DFT results

cubic CdS (space group F-43m, no. 216), tensile loading in the [100] direction, uniaxial stress state / r2SCAN (remark: past the first instability in r2SCAN) / shortest Cd-S distance (among the unstrained crystal's neighbours, at the highest stress): 2.87 Å / longest Cd-S distance (among the unstrained crystal's neighbours, at the highest stress): 2.87 Å